First-principles data

Crystal; Symmetry; Functional; Remark; Heat of formation [eV atom⁻¹]
Hf6NiPt; Pm-3; DFT-PBEsol; -; -0.30
ZnCoSe2; P-4m2; DFT (LDA); -; -0.15
Ga2B2P3Sb; R3m; hybrid DFT (HSE06); doubtful: it includes the strain energy of another functional's geometry; -0.14
La3B2C2As2; C2/m; DFT (r2SCAN); -; -0.70